Task: estimate the PBEsol result for neutral O at an interstitial site in cesium tantalum bromide (Cs2TaBr6) [Fm-3m] (36-atom simulation cell, with respect to the elemental phases).
Answer: ΔE_f -2.54 eV